Calculated properties

According to rev-vdW-DF2, Ru(Me-amd)2(CO)2 adsorbed on Ru(0001) precovered with 1.9 Me-amd per nm² (1.59 nm² cell, Me-amd: N,N'-dimethylacetamidinate) (remark: this method missed its lab check on clean surfaces) has an energy of adsorption (negative = exothermic) of -3.44 eV and a change in adsorption energy relative to the clean surface (positive = weaker binding) of 1.28 eV.